{"formula": "gallium aluminum nitride GaAl7N8", "sg": "Cm", "case": "external pressure of 2.5 GPa", "xc": "CHGNet 0.3.0 (machine-learned potential)", "volume per atom [Å^3/atom]": 10.6}
{"formula": "YbGePBr", "sg": "R3m", "xc": "rev-vdW-DF2", "D_calc [g/cc]": 5.939, "mean nearest-neighbour distance [Å]": 2.698, "lattice parameter a [Å]": 3.865, "length of lattice vector c [Å]": 23.12, "⟨d⟩ from the Br site to its 3 NNs [Å]": 2.839}
{"formula": "HfSi5C6", "sg": "P3m1", "xc": "DFT (PBE)", "hole effective mass (harmonic mean over directions) [m₀]": 0.794}
{"formula": "Co3Ni5B4", "sg": "Amm2", "case": "-3% biaxial strain in the (001) plane", "xc": "DFT (PBE)", "remark": "doubtful", "net magnetization [μ_B/atom]": 0.20}
{"formula": "Sr3CdPtO6", "sg": "R-3c", "xc": "DFT (PBE)", "hole effective mass (harmonic mean over directions) [m₀]": 1.754}
{"formula": "FeTi2O3Se", "sg": "Cm", "xc": "DFT (PBEsol)", "mean distance between the O site and its first-shell neighbors [Å]": 2.106}
{"formula": "tungsten zirconium sulfide WZrS4", "case": "sheet, at the lattice parameters of WMoS4", "xc": "HSEsol", "remark": "doubtful: this k-mesh is coarse for a metal", "E_vac − EF [eV]": 6.31}
{"formula": "scandium indium aluminum oxide Sc2InAlO6", "sg": "R3", "case": "R3 configuration, 46% heteroatomic pairs", "xc": "MACE-MPA-0+D3(BJ) (machine-learned potential)", "energy relative to the R3 ordering with 54% unlike pairs [meV atom⁻¹]": 14.70}